Simulation summary

## Bi$_4$As$_2$Se$_3$ [P-3m1]
r²SCAN results
volume: 28.9 Å³/atom